| Formula | Space group | Theory | Mean atomic volume [Å³/atom] |
|---|---|---|---|
| NbMo3S2Se6 | P3m1 | HSE06+D3(BJ) | 19 |